Simulation summary

crystal; symmetry; system; functional; remark; result
elementary step CH3C(CH)N* + * → CH3CN* + CH* on Ni(111); -; -; rev-vdW-DF2; this method missed its lab check; activation barrier from the adsorbed reactant 0.94 eV
H2O + Si(OH)3(OIn(OH)2(H2O)) → Si(OH)4 + In(OH)3(H2O) (in water); -; 1 mol dm⁻³ in pure water, undissociated forms, no explicit solvent; r²SCAN-D4/SMD//B3LYP-D4; checked against only a few measurements; Gibbs energy of reaction at 25 °C 11.9 kJ/mol
an isolated pair of neutral Sc and Cr atoms; -; lowest electronic state found, head-on collision, by centre-of-mass energy; scalar-relativistic MP2; "not checked against measurements; far from CCSD(T), as second order isn't enough"; "distance of closest approach (at 10 eV) 1.299 Å; distance of closest approach (at 30 eV) 1.122 Å"
tetragonal P42/nmc phase of HfO2 with Mo substituting on 12.5% of the cation sublattice, charge-balanced by vacancies on 6.25% of the cation sites; -; cell and ions relaxed to zero stress, single Hf26Mo4O64 SQS cell; DFT (PBEsol); "the same calculation in r2SCAN+rVV10 missed its lab check; the tetragonal cell is distorted, and is tetragonal only on average"; energy relative to the polar Pca21 phase -1.9 meV per formula unit
gaseous GaMe2(AsH3); -; name: (arsine)dimethylgallium; ωB97M-V//ωB97X-D3(BJ); not checked against measurements; "vertical ionization energy 6.17 eV; adiabatic ionization energy 5.23 eV; vertical electron affinity 0.35 eV; adiabatic electron affinity 0.94 eV; anion vertical detachment energy 1.23 eV"
bare (-111) surface of monoclinic ZrO2; -; Ru atom (bonded to 10 C) of intact adsorbed Ru(EtCp)2, adsorbed at a surface density of 0.75 × 10¹⁴ per cm²; r²SCAN on r²SCAN+rVV10 geometries; -; "Bader charge of Ru (ground state) 0.59 e; Bader charge of Ru (with the core hole, counting its charge) 0.36 e; adsorbate's gain of Bader electrons with the core hole (which overstates the charge transfer) 0.10"
sulfur at a Σ3 (112)[1-10] symmetrical tilt grain boundary in face-centered cubic rhodium; -; interstitial impurity, 2.83 impurity atoms per nm²; LAK + Landauer transport; "the same calculation in r2SCAN missed its lab check on pure metals' clean boundaries; the functionals differ widely on the added resistance; may not be converged"; "specific resistance added to the clean boundary's 0.014 fΩ m²; specific resistance 0.362 fΩ m²; mean electron reflection probability 45.7 %; Landauer conductance per area 1.265 ×10¹⁵ S/m²"
gas-phase silylation Ru(C2H5)Cp(CO)2 + SiHCl3 → Ru(SiCl3)Cp(CO)2 + C2H6; -; -; PBE0-D3(BJ)//ωB97X-D3(BJ); not checked against measurements; reaction enthalpy at 298 K -167.7 kJ/mol
amorphous SiO2 with 4.1 OH per nm²; -; loss peak (mostly the symmetric C-H stretch of CH3 bonded to N) in the infrared difference spectrum (after less before, reacting groups only, field normal to the surface, 20 cm-1 line width) of the step O-H* + O-Hf(C5H5)(NMe2)2* → (O)2Hf(C5H5)(NMe2)* + HNMe2 (earlier: HfCp(NMe2)3 binds at O-H and loses NMe2 as HNMe2), 1.5 nm² cell; r²SCAN+rVV10; "such values missed their lab check in r2SCAN+rVV10; one small patch, and a learned potential made the glass; the product may have lower forms"; harmonic wavenumber 2940 cm-1
the reaction CoI* → Co* + I* on Si-terminated CoSi2(111); -; -; rev-vdW-DF2; -; "Co-I distance in the transition state (breaking bond) 4.16 Å; magnitude of the transition state's imaginary frequency (rigid slab) 9 cm-1; net Bader charge on the adsorbate in the transition state -0.71 e; zero-point correction to the forward barrier 0.00 eV"
HF/AcOH-induced Si–O scission in Si(OH)3-OSiH3 (a cluster mimicking SiO2) in aqueous medium; -; reactants plus 3 explicit H2O, preformed etchant complex conc. 1 M, associative mechanism; ωB97M-V/SMD//B3LYP-D4; this method missed its lab check; "electronic energy of the reactant complex relative to the separated reactants -44.9 kJ/mol; electronic energy of the first transition state relative to the separated reactants (Si-F forms) -24.0 kJ/mol; electronic energy of the first intermediate relative to the separated reactants (adduct) -41.9 kJ/mol; electronic energy of the second transition state relative to the separated reactants (H transfer) -40.2 kJ/mol; electronic energy of the third transition state relative to the separated reactants (2 H transfers) -17.0 kJ/mol; electronic energy of the third intermediate relative to the separated reactants (adduct) -38.7 kJ/mol"
reaction of adsorbed Mo(NH2)Br with adsorbed H to produce adsorbed Mo(NH2) and HBr on the Mo/N-terminated (001) surface of β-Mo2N; -; -; harmonic transition-state theory on optB88-vdW//rev-vdW-DF2; "the same calculation in rev-vdW-DF2 missed its lab check on barriers; the saddle is only one stage's, and another may be higher; DFT didn't follow the whole path"; log10 of the backward rate constant in s⁻¹ (300 °C, per site at unit coverages) 13.1
V_O near the a-SiO2/a-InGaZnO4 interface, model 2; -; 1.8 Å into the amorphous SiO2 from interface 1, total charge 0, reaction: Si-Si + a free H atom → Si• + H-Si, or a bridge of H; HISS; "one path at one site in one model; may include a change elsewhere in the stack; not checked against measurements"; "forward barrier 0.06 eV; reverse barrier 2.70 eV; reaction energy (final less initial state) -2.64 eV"
CCHCHCHO* + O* -> CCHCHCO* + OH* on Ru (10-11); -; -; rev-vdW-DF2; not checked against measurements; reaction energy (each species adsorbed separately) 0.16 eV
Ir; Fm-3m; randomly placed interstitial H atoms, 12.0 per 100 lattice sites; DFT (PBEsol); -; "density 22.2 g/cm³; volume change from the perfect crystal with as many sites (uncertain by 0.5 points or more) 2.2 %"
bare Pt(111) surface; -; "O atom (in ClMoO2; bonded to Mo) of the adsorbed product of the step MoO2Cl2 → MoO2Cl* + Cl*, adsorbed at a surface density of 0.94 × 10¹⁴ per cm²"; RPBE ΔSCF on r²SCAN+rVV10 geometries; "its lab check passed, but had no case like this; the program warned about the relaxation's electronic state; the product may have lower forms"; core-level O 1s binding energy (from the Fermi level, calibrated to one measured line) 529.73 eV
titanium nitride (TiN); Fm-3m; Al randomly substituted for Ti, c = 12.0/100 per lattice site, or 24% relative to Ti sites only; r²SCAN on PBEsol geometries; -; "rough share of the projected density of states at the Fermi level (on Ti) 89 %; rough share of the projected density of states at the Fermi level (on N) 11 %; rough share of the projected density of states at the Fermi level (on Al) 0.0 %"
SrAl2Ge2; P-3m1; relaxed using the r2SCAN functional; PBEsol + Boltzmann transport with a constant mean free path; "the same calculation in r2SCAN missed its lab check; it has a gap, or nearly one, in some functional, so may be no metal; the mean Hall coefficient's sign depends on the scattering that is assumed; so anisotropic that a polycrystal's value can lie far from the mean"; "apparent carrier density from the size of the mean Hall coefficient at 295 K 0.468 ×10²² cm⁻³; Hall mobility at 295 K per nm of mean free path 1.65 cm²/(V s)"
silicon (Si); -; O–C complex (O_i–C_i), spin magnetic moments of 1 and 0 μB in charge states +1 and 0, respectively; r2SCAN meta-GGA; such values missed their lab check; emission width at 0 K (electron capture at charge +1) 0.13 eV
amorphous oxide of In and Zn in the atomic ratio 1:3; -; "In atom (neighbours O at 2.07, 2.11, 2.18 and 2.21 Å; nearest metal Zn at 3.12 Å; 1.87 Å from the defect) with the most spin in its sphere at an O vacancy (charge +1; the missing O was bonded to 1 In and 3 Zn; nearest metals In at 1.9 Å, Zn at 2.2 Å, Zn at 2.5 Å, Zn at 2.5 Å and In at 3.3 Å)"; LAK on r²SCAN geometries; "not checked against measurements; a learned potential made the glass; it may ionize in a larger cell; the isotropic part lacks core polarization; this form is never the stable one in HSE06"; "isotropic ¹¹⁵In hyperfine coupling 3198 MHz; principal ¹¹⁵In hyperfine value (smallest in size) 3124 MHz; principal ¹¹⁵In hyperfine value (middle in size) 3130 MHz; principal ¹¹⁵In hyperfine value (largest in size) 3338 MHz"
N-decorated bcc Mo Σ11(113)[1-10] symmetric tilt GB; -; solute coverage 1.01 atoms/nm²; RPBE; the same calculation in r2SCAN missed its lab check; segregation energy from its most stable site in bulk Mo (negative if bound) (most stable site) -2.27 eV
InGaZnO4 in the amorphous phase; -; "O atom (bonded to 2 In, 1 Ga and 1 Zn; 2.90 Å from the defect) at interstitial H (charge +1; as a hydroxyl; nearest metals Zn at 2.3 Å, Zn at 2.3 Å, Zn at 2.6 Å, Zn at 2.6 Å and In at 2.8 Å)"; r2SCAN meta-GGA; "not checked against measurements; a learned potential made the glass; without the cell's charged background, about 0.2 eV higher per unit of positive charge; with the core hole its sign may differ"; "initial-state O 1s binding-energy shift (relative to its element's mean in the defect-free film) 0.47 eV; initial-state O 1s binding-energy shift (relative to the same atom without the defect) 0.15 eV"
(010) surface of fluorinated β-Ga2O3, 11.6 F atoms/nm²; -; ligand transfer F* + SiCl4 → Cl* + SiFCl3, which hands Cl to a top Ga atom (originally bonded to 3 F and 2 O), 1.37 nm² supercell; HSE06-D3(BJ)//r²SCAN+rVV10; "r2SCAN+rVV10 missed its lab check on barriers; includes a rearrangement after desorption; the surface is metastable, as it has a lower form"; overall barrier (largest rise from any state to a later one, desorption included) 0.42 eV
AlN(10-10) with all Al on-top sites singly occupied by NH2 and all N on-top sites by H; -; band of the wag of NH2 bonded to Al (one mode per cell) at the reacting site after the step N-H* + Hf(NMe2)4 → N-Hf(NMe2)3* + HNMe2, 0.9 nm² surface cell; DFT (PBEsol); "the product may have lower forms; less sure, as it couples to atoms that were held"; harmonic wavenumber 651 cm-1
surface step [Al(C2H5)(acac)]_ads → [Al(C2H5)]_ads + [acac]_ads on the Al/Ni-terminated (110) facet of NiAl; -; acac: acetylacetonate; rev-vdW-DF2; this method puts whole depositions too far uphill; reaction energy (each species adsorbed separately) 0.85 eV
amorphous multicomponent oxide with In, Ga and Zn cations in a mole ratio of 5:1:3; -; "Zn atom (bonded to 3 O; 3.31 Å from the defect) at interstitial H (charge -1; as a hydroxyl; nearest metals Zn at 2.4 Å, Zn at 2.4 Å, In at 2.7 Å, In at 2.7 Å and Ga at 2.7 Å)"; LAK on r²SCAN geometries; "such values missed their lab check; a learned potential made the glass; it may ionize in a larger cell; metals trap two of the electrons, and in HSE06 such forms are almost never as stable as charge +1"; quadrupole coupling C_Q of ⁶⁷Zn 55.4 MHz
IrAl; Pm-3m; suspended 1.21 nm diameter [110]-oriented nanowire, 36-atom Al18Ir18 repeat unit; PBEsol on rescaled r²SCAN geometries; functionals differ widely on its moments; density of states at the Fermi level 0.827 states/(eV atom)
H_i defect in amorphous In-Zn oxide, cation ratio In:Zn = 1:2; -; -; HSE06 hybrid DFT; "a learned potential made the glass; probably too shallow; leaves out levels buried in the valence band; some of its traps are shallow in r2SCAN, and may ionise in a larger cell"; standard deviation over sites of the filled Kohn-Sham level of H (charge -1) 0.26 eV
gas-phase reaction Ni(CO)3(NH3) → Ni(CO)2(NH3) + CO; -; -; ωB97M-V//PBE0-D3(BJ); "this method missed its lab check; unsure, as CCSD(T) disagrees"; "bond dissociation enthalpy at 298 K 91.8 kJ/mol; Gibbs energy of reaction at 298 K and 1 bar 43 kJ/mol; Gibbs energy of reaction at 500 K and 1 bar 9 kJ/mol; Gibbs energy of reaction at 700 K and 1 bar -25 kJ/mol"
the gas-phase dissociative electron attachment e⁻ + SiH2F(NsBu2) → SiHF(NsBu2) + H⁻; -; -; PBE0-D3(BJ)//ωB97X-D3(BJ); not checked against measurements; thermochemical threshold energy at 0 K 3.23 eV
bare Cu(111) surface; -; I atom (bonded to 4 F, and to Cu of the surface) of intact adsorbed IF5, adsorbed at a surface density of 1.14 × 10¹⁴ per cm²; r²SCAN+rVV10; partly dissociated, with a bond stretched by over 18%; "shortest bond length I-F 2.01 Å; longest bond length I-F 2.14 Å; bond length I-Cu (to the surface) 2.46 Å; height above the adsorbate-free surface's top heavy atom 2.3 Å"
aqueous conversion of [TiO(C2F3O2)(OH)(H2O)3] (distorted octahedral, singlet, ligand bound by 1 carboxyl O) to [TiO(C2F3O2)(OH)(H2O)2] (square pyramidal, singlet, ligand bound by 1 carboxyl O); -; "balanced by liquid water; ligand, in any protonation state: trifluoroacetate"; LC-ωPBE-D3(BJ)/SMD//B3LYP-D4 with no outer waters; not checked against measurements; standard Gibbs energy change at 25 °C -1.5 kJ/mol